Calculated properties

Calculations on an O atom (bonded to 3 Ga at 1.79 to 2.19 Å) in amorphous-phase Ga2O3 (sample 7, generated by quenching, no defect introduced) with HSE06 on r2SCAN geometries (remark: such values missed their lab check; a learned potential made the glass; the sign means little, as η is near 1) yield a quadrupole coupling C_Q of ¹⁷O of 4.45 MHz.
Calculations on an O atom (bonded to 2 In and 2 Zn; 3.06 Å from the defect) at interstitial H (charge -1; as a hydroxyl; nearest metals Ga at 2.5 Å, Zn at 2.5 Å, In at 3.0 Å, In at 3.0 Å and Ga at 3.0 Å) in amorphous 1:3:6 indium-gallium-zinc oxide with HSE06 on r2SCAN geometries (remark: such values missed their lab check; a learned potential made the glass; it may ionize in a larger cell; metals trap two of the electrons, and in HSE06 such forms are almost never as stable as charge +1) yield a quadrupole coupling C_Q of ¹⁷O of -3.09 MHz.
With DFT-r2SCAN, we obtain for an O atom (bonded to 1 In and 2 Ga at 1.85 to 2.21 Å) in amorphous In-Ga oxide (In:Ga = 1:2) (defect-free, quenched sample 8) (remark: such values missed their lab check; a learned potential made the glass) a quadrupole coupling C_Q of ¹⁷O of 4.90 MHz and a field-gradient asymmetry η of 0.48.
With HSE06 on r2SCAN geometries, we obtain for an O atom (bonded to 1 In and 3 Ga; 2.57 Å from the defect) at an O vacancy holding two H (charge +2; as one H on metal and a hydroxyl; the missing O was bonded to 1 In and 2 Ga; nearest metals Ga at 1.9 Å, Ga at 2.2 Å, In at 2.8 Å, In at 3.4 Å and In at 3.5 Å) in amorphous 3:1:1 indium-gallium-zinc oxide (remark: such values missed their lab check; a learned potential made the glass) a quadrupole coupling C_Q of ¹⁷O of 2.25 MHz.
Calculations on an O atom (bonded to 3 In and 1 Ga; to 2 In and 1 Ga without the defect; 2.92 Å from the defect) at an O vacancy holding two H (charge 0; as two H on metals; the missing O was bonded to 2 In, 1 Ga and 1 Zn; nearest metals Zn at 2.1 Å, In at 2.2 Å, Ga at 2.3 Å, In at 2.4 Å and In at 3.3 Å) in amorphous 1:2:1 indium-gallium-zinc oxide with DFT-r2SCAN (remark: such values missed their lab check; a learned potential made the glass) yield a quadrupole coupling C_Q of ¹⁷O of -2.63 MHz and a field-gradient asymmetry η of 0.26.
Calculations on an O atom (bonded to 3 Ga; 2.84 Å from the defect) at an O vacancy (charge +2; the missing O was bonded to 3 Ga; nearest metals Ga at 2.4 Å, Ga at 2.7 Å, Ga at 2.9 Å, Ga at 3.3 Å and Ga at 3.5 Å) in amorphous 1:4:1 indium-gallium-zinc oxide with LAK on r2SCAN geometries (remark: such values missed their lab check; a learned potential made the glass) yield a quadrupole coupling C_Q of ¹⁷O of 4.38 MHz.
With DFT-r2SCAN, we obtain for an O atom (bonded to 1 In, 1 Ga and 2 Zn; 2.52 Å from the defect) at an O vacancy holding one H (charge -1; as H on metal; the missing O was bonded to 2 In and 2 Zn; nearest metals Zn at 1.7 Å, In at 1.8 Å, Zn at 2.0 Å, In at 2.4 Å and In at 3.5 Å) in amorphous In-Ga-Zn oxide (In:Ga:Zn = 2:1:3) (remark: such values missed their lab check; a learned potential made the glass; it may ionize in a larger cell; metals trap two of the electrons, and in HSE06 such forms are almost never as stable as charge +1) a quadrupole coupling C_Q of ¹⁷O of -2.81 MHz and a field-gradient asymmetry η of 0.62.
With DFT-r2SCAN, we obtain for an O atom (bonded to 1 Ga and 2 Zn; 3.02 Å from the defect) at an O vacancy (charge +2; the missing O was bonded to 2 In and 1 Ga; nearest metals Ga at 2.0 Å, In at 2.4 Å, In at 2.4 Å, Zn at 3.1 Å and Ga at 3.3 Å) in amorphous In-Ga-Zn oxide (In:Ga:Zn = 2:1:2) (remark: such values missed their lab check; a learned potential made the glass) a quadrupole coupling C_Q of ¹⁷O of 1.60 MHz and a field-gradient asymmetry η of 0.54.
With HSE06 on r2SCAN geometries, we obtain for an O atom (bonded to 3 In and 1 Zn; 2.71 Å from the defect) at an O vacancy (charge +2; the missing O was bonded to 2 In and 2 Zn; nearest metals Zn at 2.1 Å, In at 2.4 Å, Zn at 2.5 Å, In at 2.7 Å and In at 3.2 Å) in indium zinc oxide (amorphous, 2 In per 1 Zn) (remark: such values missed their lab check; a learned potential made the glass; the sign means little, as η is near 1) a quadrupole coupling C_Q of ¹⁷O of 2.83 MHz.
With DFT-r2SCAN, we obtain for an O atom (bonded to 2 Ga; to 2 Ga and 1 Zn without the defect; 1.55 Å from the defect) at interstitial H (charge +1; as a hydroxyl; nearest metals Ga at 2.3 Å, Ga at 2.5 Å, Zn at 2.6 Å, Ga at 2.6 Å and Zn at 3.1 Å) in amorphous Ga-Zn oxide (Ga:Zn = 5:1) (remark: such values missed their lab check; a learned potential made the glass) a quadrupole coupling C_Q of ¹⁷O of -5.56 MHz and a field-gradient asymmetry η of 0.86.
Calculations on an O atom (bonded to 1 In and 2 Ga; 2.62 Å from the defect) at interstitial H (charge -1; as H on metal; nearest metals Ga at 1.6 Å, Zn at 1.8 Å, Ga at 3.1 Å, In at 3.2 Å and Ga at 3.3 Å) in amorphous 1:3:2 indium-gallium-zinc oxide with DFT-r2SCAN (remark: such values missed their lab check; a learned potential made the glass; usually not the lowest form at this charge) yield a quadrupole coupling C_Q of ¹⁷O of 4.86 MHz and a field-gradient asymmetry η of 0.20.
Calculations on an O atom (bonded to 1 In and 2 Ga at 1.84 to 2.19 Å) in indium gallium oxide (amorphous, 1 In per 5 Ga) (sample 8, generated by quenching, no defect introduced) with HSE06 on r2SCAN geometries (remark: such values missed their lab check; a learned potential made the glass) yield a quadrupole coupling C_Q of ¹⁷O of 5.72 MHz.